When Mg3Zn5O8 (P3m1) (P3m1 order with 25% unlike pairs) is calculated with PBEsol, the energy per atom referenced to the P3m1-ordered phase with 38% unlike pairs is 1.701 meV atom⁻¹.
We ran PBE+D3(BJ) on HfSSe (P-3m1) (P-3m1 ordered phase, 12% dissimilar pairs) and found that its energy per atom referenced to the P3m1-ordered phase with 38% unlike pairs is 2.345 meV atom⁻¹.
We ran PET-OMat-S (machine-learned potential) on ordered ZnS0.5Se0.5 (P63mc) and found that its energy per atom referenced to the P3m1-ordered phase with 38% unlike pairs is 0.246 meV atom⁻¹.
We ran PBE+D3(BJ) on ordered Ga0.5Al0.5P (P3m1) (P3m1 ordered phase, 12% dissimilar pairs) (remark: doubtful: it includes the strain energy of another functional's geometry) and found that its energy per atom referenced to the P3m1-ordered phase with 38% unlike pairs is -1.292 meV atom⁻¹.